Calculated properties

compound & space group & case & measured & functional & remark & result \\
\hline
orthorhombic intermetallic PdAg5 & Cmmm & biaxial ε_∥ = +2.4%, (100) plane & - & GGA-PBEsol & - & electronic density of states near the Fermi level (within about 0.2 eV) 0.289 states/eV per atom; total energy per atom referenced to zero strain 5.793 meV/atom; half-trace of the in-plane stress tensor (compression negative) 2.159 GPa \\
HfTiMoNi & P4mm & - & - & RPA@r2SCAN & - & heat of formation -0.2 eV atom⁻¹ \\
trigonal Na6OS2 & P-3m1 & - & - & GGA-PBEsol & - & incompressibility 34 GPa \\
Ga3AlP2Sb2 & R3m & - & - & PET-OMat-S (machine-learned potential) & - & heat of formation -0.2 eV atom⁻¹ \\
monoclinic ordered ReS1.25Se0.75 & Cm & - & - & optB88-vdW & - & calculated VBM–CBM gap 0.0 eV \\
rhombohedral intermetallic Hf2Nb5 & R-3m & - & - & HSE & without LO-TO splitting & highest Γ-point phonon frequency 198 1/cm \\
LaCuS2 & P3m1 & +1.5% shear strain between [0001] and [1-100] & - & BEEF-vdW & - & total energy per atom referenced to zero strain 0.247 meV/atom; shear stress component 0.258 GPa \\
HfTaIn4 & P4/mmm & - & - & r²SCAN & - & average volume per atom 22 A^3/atom \\
Ba2SrCaO4 & P2/m & - & - & GGA-PBEsol & without LO-TO splitting & highest Γ-point phonon frequency 429 1/cm \\
orthorhombic ordered GaP0.25As0.5Sb0.25 & Pmm2 & - & - & r²SCAN & doubtful & direction-averaged hole mass m_h (harmonic mean) 0.120 m_0 \\
tetragonal Ba4GeS5 & I4 & at 2 gigapascals & - & r²SCAN & - & a 9.751 Å; c lattice constant 6.281 Å; crystal density 4.350 g/cm3; mean nearest-neighbour (NN) spacing 2.884 Å; average nearest-neighbor distance at the 6-coordinate Ba site 3.138 Å \\
orthorhombic indium scandium oxide InScO3 & Imma & - & - & GGA-PBEsol & - & heat of formation -2.5 eV atom⁻¹ \\
orthorhombic barium aluminum bismuth antimonide Ba2Al6BiSb & Amm2 & - & - & r²SCAN & - & average volume per atom 26 A^3/atom \\
Zr2TaN3 & C2/m & - & - & r2SCAN+rVV10 & - & average volume per atom 11 A^3/atom \\
hexagonal titanium zinc germanide TiZnGe & P-6m2 & - & - & SevenNet-l3i5 (machine-learned potential) & - & Hill-averaged shear modulus G_H 10.55 GPa; Young's modulus (Voigt–Reuss–Hill average) 30.73 GPa; stiffness matrix element C11 168.3 GPa; stiffness matrix element C12 166.8 GPa; stiffness matrix element C13 119.8 GPa; stiffness matrix element C33 102.7 GPa \\
2H-ZnSe & - & - & ZnSe (F-43m): thermal conductivity = 18 W/(m K) (300 K, CVD material); ZnSe (cubic, F-43m): thermal conductivity = 18 W/(m K) (single crystal) & r²SCAN & - & κ_l,avg (300 K) 17.62 W/(m·K); lattice contribution to the thermal conductivity normal to the c axis at 300 K 17.21 W/(m·K); lattice thermal conductivity κ_L along c at 300 K 18.42 W/(m·K); orientation-averaged phonon thermal conductivity at 300 K for isotopically pure material 18.65 W/(m·K) \\
tetragonal BaO2 & - & +0.75% axial strain in the [110] direction & - & SCAN0 & - & calculated VBM–CBM gap 4.8 eV \\
tetragonal magnesium arsenide MgAs2 & I4122 & at 2 gigapascals & - & GGA-PBEsol & - & lowest optical phonon frequency at Γ (imaginary shown as negative) 70.99 1/cm; κ_l,avg (300 K) 3.037 W/(m·K); lattice contribution to the thermal conductivity normal to the c axis at 300 K 2.482 W/(m·K); lattice thermal conductivity κ_L along c at 300 K 4.146 W/(m·K); orientation-averaged phonon thermal conductivity at 300 K for isotopically pure material 3.050 W/(m·K) \\
tetragonal ordered Mg0.5Hg0.5BeTe2 & P-42m & - & - & r²SCAN & - & heat of formation -0.5 eV atom⁻¹ \\
cubic intermetallic ScTiFe4 & F-43m & - & - & LDA & doubtful & net spin moment 0.9 Bohr magnetons per atom \\
cubic intermetallic TiNiCuAl & F-43m & biaxial ε_∥ = +1%, (001) plane & - & r²SCAN & - & average volume per atom 13 A^3/atom \\
trigonal CsRbLiInH6 & P3m1 & biaxial ε_∥ = +1.6%, (0001) plane & - & LDA & - & calculated VBM–CBM gap 1.2 eV \\
InBiTa2O8 & P-1 & - & - & MACE-MPA-0 (machine-learned potential) & - & average volume per atom 13 A^3/atom \\
hexagonal intermetallic ScAgSn & P63mc & - & - & HSE12 & - & electronic density of states near the Fermi level (within about 0.2 eV) 0.123 states/eV per atom \\
Ba4PI4Br & C2/m & +0.8% biaxial strain in the (100) plane & - & r²SCAN & - & lowest optical phonon frequency at Γ (imaginary shown as negative) 18.51 1/cm; average ε_∞ 3.737; directionally averaged long-wavelength refractive index 1.933 \\
baddeleyite TiO2 & - & biaxial ε_∥ = +3%, (001) plane & - & PET-MAD-S 1.6 (machine-learned potential) & doubtful & lowest optical phonon frequency at Γ (imaginary shown as negative) 87.80 1/cm \\
rhombohedral ordered Mg0.5Hg0.25Zn0.25S & R3m & - & - & r²SCAN & without LO-TO splitting & highest Γ-point phonon frequency 389 1/cm \\
trigonal titanium manganese telluride TiMnTe4 & P-3m1 & at 0.5 gigapascals & - & r2SCAN+rVV10 & - & net spin moment 0.5 Bohr magnetons per atom \\
palmierite-type Ba3Nb2O8 & R-3m & - & - & HISS & - & calculated VBM–CBM gap 6.9 eV \\
AuPbAs & R3m & - & - & GGA-PBEsol & - & average volume per atom 32 A^3/atom \\
orthorhombic intermetallic Ca2Pt5AuAl4 & Cmmm & +0.75% axial strain in the [001] direction & - & HSE12 & doubtful & electronic density of states near the Fermi level (within about 0.4 eV) 0.235 states/eV per atom \\
tetragonal K2MnCl4Br2 & I4/mmm & - & - & r2SCAN+SOC & - & electron band mass 0.75 m_0 \\